We ran DFT-r2SCAN on Ta2VRe2(107) (space group I4/mmm) and found that its E_surf is 3.35 J/m2.
We ran r2SCAN+rVV10 on LuHf7NiRh4Ir3Bi8(11-20) (space group R3m) (nonmagnetic calculation) and found that its E_surf is 2.00 J/m2.
When the (110) surface of Sr2HfTaO6 (space group P21/c) is calculated with r2SCAN+rVV10, the E_surf is 1.37 J/m2.
When the (11-2) surface of ScTi(BO3)2 (space group P2/c) is calculated with DFT-r2SCAN, the E_surf is 0.93 J/m2.
When the (20-25) surface of Pb2ScSbO6 (space group R3) is calculated with DFT-r2SCAN (remark: may be polar), the E_surf is 1.23 J/m2.
We ran DFT-r2SCAN on the (2-1-12) surface of BiGeAsO6 (space group P312) and found that its E_surf is 0.92 J/m2.
We ran DFT-r2SCAN on Tl2In2Ga2Te9(210) (space group P-4) (remark: perhaps lowered by a distortion) and found that its E_surf is 0.19 J/m2.
When Li2BaGeSe4(101) (space group I-42m) is calculated with r2SCAN+rVV10, the E_surf is 0.63 J/m2.
When TlMo3Te3(11-20) (space group P63/m) is calculated with r2SCAN+rVV10, the E_surf is 0.33 J/m2.
We ran DFT-r2SCAN on TaCuSi(110) (space group I4/mmm) and found that its E_surf is 1.96 J/m2.
We ran r2SCAN+rVV10 on the (100) surface of (O2)NbF6 (space group Immm) (remark: perhaps lowered by a distortion) and found that its E_surf is 0.10 J/m2.
When FeSbO3(010) (space group Pnma) is calculated with r2SCAN+U (remark: perhaps lowered by a distortion), the E_surf is 0.43 J/m2.
We ran r2SCAN+rVV10 on Ca5Sb2Te2(100) (space group Cmce) and found that its E_surf is 0.63 J/m2.
We ran DFT-r2SCAN on ordered Hg0.25Zn0.75Sb2(102) (space group P21) and found that its E_surf is 0.37 J/m2.
When Rh2InP(011) (space group Pmmn) is calculated with DFT-r2SCAN, the E_surf is 1.30 J/m2.
When ordered Nb3Sn0.25Ge0.75(321) (space group Fm-3) is calculated with DFT-r2SCAN, the E_surf is 2.11 J/m2.